Computed values

| Compound | System | Functional | Remark | Result |
|---|---|---|---|---|
| diamond(100)-(2×1) with H on both atoms of every dimer, one each | etch step (*C)2(*CH)CH + O(g) → (*C)2(*CH)C• + OH(g) (O• taking H), surface unit cell of 1.01 nm² | r²SCAN+rVV10 | this method missed its lab check on barriers; a spin crossing wasn't calculated; no saddle was found; other bonds change too; semilocal DFT tends to lower or remove radicals' barriers | overall barrier height with desorption, max(Ej − Ei) for state j after state i 1.11 eV |
| outward migration of fluorine at the Si/Ti-terminated (210) surface of TiSi | axes b < c < a, 1.0 F atoms/nm², from its most stable site up to 2.15 Å deep to that on the surface | rev-vdW-DF2 | not checked against measurements; a host atom moved far off its site | energy barrier for the entire pathway, neglecting zero-point vibrational energy 0.41 eV; ZPE(TS) − ZPE(IS) -0.01 eV; kinetic prefactor (300 °C) 4.2e+12 s⁻¹ |
| P diffusion into the Al/Ir-terminated IrAl(110) surface | P coverage 2.0 nm⁻², inward, lowest-energy surface site → lowest-energy site at 2.15–4.3 Å depth | BEEF-vdW on rescaled rev-vdW-DF2 geometries | not checked against measurements; a whole plane shifted sideways, so it may depend on the slab's size; a lower route may have been missed; the saddle leads to a state with a displaced host atom | energy barrier for the entire pathway, neglecting zero-point vibrational energy 5.88 eV |
| outward diffusion of H at the Mo(110) surface | the most weakly bound atom of an adsorbed layer of 10.7 H atoms/nm² (6 per cell), with the others left on the surface, from its most stable site up to 2.15 Å deep to that on the surface | r²SCAN+rVV10 on rescaled rev-vdW-DF2 geometries | not checked against measurements; the saddle leads to a state with another adatom moved | energy barrier for the entire pathway, neglecting zero-point vibrational energy 0.04 eV |
| α-Al2O3(0001), hydroxylated, 15.3 bridging OH groups/nm² | reaction CoCp(CO)2 → Co(C5H5)(CO)* + CO (neutral ligand's displacement), surface cell area 1.37 nm² | rev-vdW-DF2//r²SCAN+rVV10 | not checked against measurements; a spin crossing wasn't calculated | overall kinetic barrier for reaction and desorption (largest cumulative climb between any state and a later one) 1.90 eV |
| ScF3(100) at its fivefold site | ligand transfer F* + SiCl4 → Cl* + SiFCl3, which hands Cl to a top Sc atom (originally bonded to 5 F), 1.62 nm² cell | rev-vdW-DF2//r²SCAN+rVV10 | r2SCAN+rVV10 missed its lab check on barriers; a more strongly bound state lies off this path | overall barrier height with desorption, max(Ej − Ei) for state j after state i 0.35 eV |
| uncovered monoclinic ZrO2 (-111) | etch step *OH + *OH → *O + H2O(g) (H2O forming from OH and a neighbouring OH; once the site has reacted with 2 HCl), surface unit cell of 1.33 nm² | RPBE//r²SCAN+rVV10 | not checked against measurements; a better way to the gas may need less; the initial surface may have a lower form | overall barrier height with desorption, max(Ej − Ei) for state j after state i 1.89 eV |
| α-cristobalite SiO2(101) with 4.9 single silanols per nm² | reaction O-AlEt2* + H2 → O-AlHEt* + C2H6 (co-reactant's ligand exchange; following O-H* + AlEt3 → O-AlEt2* + C2H6; the grafted Al is bonded to one O and one OH of the surface), 1.63 nm² cell | HSE06-D3(BJ)//r²SCAN+rVV10 with a CCSD(T) cluster correction | r2SCAN+rVV10 missed its lab check on barriers; includes a rearrangement after desorption | overall kinetic barrier (largest E_later − E_earlier over all pairs of states, counting desorption) 1.84 eV |